When TiNbAl2 in Pmmm is calculated with DFT (PBE), the formation energy is -0.4 eV/atom.

When tetragonal rutile stannic oxide is calculated with r2SCAN+rVV10 (remark: doubtful: it includes the strain energy of another functional's geometry), the formation energy is -2.0 eV/atom. Measurements on it find a formation enthalpy of -580 kJ/mol (rutile).

When Rb4RuS4 in P-43m is calculated with optB88-vdW (remark: doubtful: it includes the strain energy of another functional's geometry), the formation energy is -1.0 eV/atom.

We ran r2SCAN+D3(BJ) on Hg2Mg4Se3Te3 in P3m1 and found that its formation energy is -0.9 eV/atom.